compound	space group	system	theory	calculated minimum direct band gap [eV]
LiAg₂MoO₃F₃	No. 146	fixed Na₂LiMoO₃F₃ cell	TASK	2.845